DFT results

Within LDA, HfV2S4Se2 [P-3m1] (remark: doubtful) is found to have a formation energy of -1.10 eV per atom.

Ta2MoW5 [P-4m2] was studied in revTPSS, where its cell volume per atom equals 16.1 A^3/atom.